Calculated properties

hybrid DFT (HSE06) gives Sb on Cd's site in zinc-blende CdTe in F-43m (net spin 0 μB at charge +1 and 1 μB at charge 0) a transition level above valence band (+1/0) of 1.38 eV and a transition level below conduction band (+1/0) of 0.14 eV. LAK on r2SCAN geometries gives diamond (Fd-3m) with 0.781% of the C atoms replaced by B (1.4×10²¹ cm⁻³) (non-SOC calculation, ordered array of neutral impurities, host at its undoped r2SCAN lattice constants) (remark: not checked against measurements) a Fermi level below the valence band edge (undoped host with as many holes in jellium) of 0.345 eV.